DFT results

[DFT (r2SCAN)] Pt₂Nb₅Ta in P4̄m2: principal component of the electric field gradient at the platinum site = -1.97 ×10²¹ V/m², quadrupole asymmetry parameter for platinum = 0.19
[DFT (r2SCAN)] La4AgAu in P4/mcc: principal component of the electric field gradient at the lanthanum site = 11.1 ×10²¹ V/m², quadrupole asymmetry parameter for lanthanum = 0.50, magnitude of e²qQ/h at the La site = 55.1 MHz, highest La NQR frequency = 11.5 MHz, principal component of the electric field gradient at the silver site = -1.05 ×10²¹ V/m², quadrupole asymmetry parameter for silver = 0.00
[DFT (r2SCAN)] Rh₉CoV₂ in P4/mmm: principal component of the electric field gradient at the vanadium site = -0.04 ×10²¹ V/m², principal component of the electric field gradient at the cobalt site = -4.28 ×10²¹ V/m², quadrupole asymmetry parameter for cobalt = 0.27, magnitude of e²qQ/h at the Co site = 43.5 MHz, highest Co NQR frequency = 9.25 MHz
[DFT (r2SCAN)] Ga₄AuIr₃Ca₂ in P4̄m2: principal component of the electric field gradient at the gold site = 25.4 ×10²¹ V/m², quadrupole asymmetry parameter for gold = 0.00
[DFT (r2SCAN)] IrCuAgF₆ in P4₂nm: principal component of the electric field gradient at the iridium site = -12.4 ×10²¹ V/m², quadrupole asymmetry parameter for iridium = 0.70, magnitude of e²qQ/h at the Ir site = 245 MHz, highest Ir NQR frequency = 132 MHz
[DFT (r2SCAN)] Ba3Rh6PtB2 in R-3m: principal component of the electric field gradient at the platinum site = -42.5 ×10²¹ V/m², quadrupole asymmetry parameter for platinum = 0.00
[DFT (r2SCAN)] ZnAuLa₂Ge₂ in Pmm2: principal component of the electric field gradient at the gold site = 35.5 ×10²¹ V/m², quadrupole asymmetry parameter for gold = 0.09, magnitude of e²qQ/h at the Au site = 470 MHz, highest Au NQR frequency = 235 MHz
[DFT (r2SCAN)] Sn₂Pt₂AcLi in P3̄m1: principal component of the electric field gradient at the platinum site = 12.3 ×10²¹ V/m², quadrupole asymmetry parameter for platinum = 0.00
[r²SCAN+rVV10] AuGeSe₃ in C2/m: principal component of the electric field gradient at the gold site = 26.7 ×10²¹ V/m², quadrupole asymmetry parameter for gold = 0.21, magnitude of e²qQ/h at the Au site = 354 MHz, highest Au NQR frequency = 178 MHz
[DFT (r2SCAN)] Y5Ir2Pb in I4/mcm: principal component of the electric field gradient at the iridium site = -12.4 ×10²¹ V/m², quadrupole asymmetry parameter for iridium = 0.37, magnitude of e²qQ/h at the Ir site = 244 MHz, highest Ir NQR frequency = 125 MHz, principal component of the electric field gradient at the lead site = -7.12 ×10²¹ V/m², quadrupole asymmetry parameter for lead = 0.00
[DFT (r2SCAN)] Pb₂InAuCa₄ in R3̄m: principal component of the electric field gradient at the gold site = 2.42 ×10²¹ V/m², quadrupole asymmetry parameter for gold = 0.00, magnitude of e²qQ/h at the Au site = 32.0 MHz, highest Au NQR frequency = 16.0 MHz
[DFT (r2SCAN)] OsLi₄H₆ in R3̄c: principal component of the electric field gradient at the osmium site = 2.78 ×10²¹ V/m², quadrupole asymmetry parameter for osmium = 0.00, magnitude of e²qQ/h at the Os site = 57.9 MHz, highest Os NQR frequency = 29.0 MHz
[DFT (r2SCAN)] Ni5Ir in C2/m: principal component of the electric field gradient at the iridium site = -2.39 ×10²¹ V/m², quadrupole asymmetry parameter for iridium = 0.10, magnitude of e²qQ/h at the Ir site = 47.1 MHz, highest Ir NQR frequency = 23.6 MHz
[DFT (r2SCAN)] PtAgZn6 in P-6m2: principal component of the electric field gradient at the platinum site = -2.31 ×10²¹ V/m², quadrupole asymmetry parameter for platinum = 0.00
[DFT (r2SCAN)] Au₂Y₂Si₃ in Cmcm: principal component of the electric field gradient at the gold site = -10.3 ×10²¹ V/m², quadrupole asymmetry parameter for gold = 0.11, magnitude of e²qQ/h at the Au site = 137 MHz, highest Au NQR frequency = 68.4 MHz
[DFT (r2SCAN)] MoRh2Ir in Ama2: principal component of the electric field gradient at the iridium site = -5.49 ×10²¹ V/m², quadrupole asymmetry parameter for iridium = 0.31
[DFT (r2SCAN)] GaIr₂Mg in P4/mmm: principal component of the electric field gradient at the iridium site = -1.16 ×10²¹ V/m², quadrupole asymmetry parameter for iridium = 0.00
[DFT (r2SCAN)] AlZnY₄ in P4/mmm: principal component of the electric field gradient at the zinc site = 0.49 ×10²¹ V/m², quadrupole asymmetry parameter for zinc = 0.32, magnitude of e²qQ/h at the Zn site = 1.45 MHz, highest Zn NQR frequency = 0.427 MHz, principal component of the electric field gradient at the aluminum site = -1.28 ×10²¹ V/m², quadrupole asymmetry parameter for aluminum = 0.04
[DFT (r2SCAN)] Au₂Cu₂Pt in Cmmm: principal component of the electric field gradient at the platinum site = 7.67 ×10²¹ V/m², quadrupole asymmetry parameter for platinum = 0.06
[DFT (r2SCAN)] PrIrP in I41md: principal component of the electric field gradient at the iridium site = 39.1 ×10²¹ V/m², quadrupole asymmetry parameter for iridium = 0.17, magnitude of e²qQ/h at the Ir site = 772 MHz, highest Ir NQR frequency = 388 MHz, quadrupole asymmetry parameter for phosphorus = 0.18
[r²SCAN+rVV10] Hg₂TlCs₃Br₈ in P3̄m1: principal component of the electric field gradient at the mercury site = -19.3 ×10²¹ V/m², quadrupole asymmetry parameter for mercury = 0.00, magnitude of e²qQ/h at the Hg site = 181 MHz, highest Hg NQR frequency = 90.3 MHz
[DFT (r2SCAN)] Ru3Pt2 in C2/m: principal component of the electric field gradient at the platinum site = 0.71 ×10²¹ V/m², quadrupole asymmetry parameter for platinum = 0.36
[DFT (r2SCAN)] IrK₃O₄ in I4/mmm: principal component of the electric field gradient at the iridium site = 26.7 ×10²¹ V/m², quadrupole asymmetry parameter for iridium = 0.00, magnitude of e²qQ/h at the Ir site = 527 MHz, highest Ir NQR frequency = 264 MHz, quadrupole asymmetry parameter for oxygen = 0.13
[r²SCAN+rVV10] AuZnKTe₂ in Cmme: principal component of the electric field gradient at the gold site = -41.2 ×10²¹ V/m², quadrupole asymmetry parameter for gold = 0.64, magnitude of e²qQ/h at the Au site = 545 MHz, highest Au NQR frequency = 291 MHz
[DFT (r2SCAN)] Zn₃AuMg₂ in Fmmm: principal component of the electric field gradient at the gold site = 21.8 ×10²¹ V/m², quadrupole asymmetry parameter for gold = 0.12, magnitude of e²qQ/h at the Au site = 289 MHz, highest Au NQR frequency = 145 MHz
[DFT (r2SCAN)] IrNiMg₄ in P4/mmm: principal component of the electric field gradient at the iridium site = 14.4 ×10²¹ V/m², quadrupole asymmetry parameter for iridium = 0.00
[DFT (r2SCAN)] Mo2RhPt in Pmm2: principal component of the electric field gradient at the platinum site = 11.2 ×10²¹ V/m², quadrupole asymmetry parameter for platinum = 0.12
[r²SCAN+rVV10] caesium tetraiodomercurate in P2₁/m: principal component of the electric field gradient at the mercury site = -4.39 ×10²¹ V/m², quadrupole asymmetry parameter for mercury = 0.96, magnitude of e²qQ/h at the Hg site = 41.1 MHz, highest Hg NQR frequency = 23.5 MHz
[r²SCAN+rVV10] CsBiHgCl6 in P312: principal component of the electric field gradient at the bismuth site = -0.061 ×10²¹ V/m²
[DFT (r2SCAN)] PdRhIrS4 in Imma: principal component of the electric field gradient at the iridium site = -11.2 ×10²¹ V/m², quadrupole asymmetry parameter for iridium = 0.20, magnitude of e²qQ/h at the Ir site = 221 MHz, highest Ir NQR frequency = 111 MHz
[DFT (r2SCAN)] Sn₄IrNi₂ in R3̄m: principal component of the electric field gradient at the iridium site = -24.4 ×10²¹ V/m², quadrupole asymmetry parameter for iridium = 0.00, magnitude of e²qQ/h at the Ir site = 481 MHz, highest Ir NQR frequency = 240 MHz
[DFT (r2SCAN)] PtNiCo in Imm2: principal component of the electric field gradient at the platinum site = -9.62 ×10²¹ V/m², quadrupole asymmetry parameter for platinum = 0.89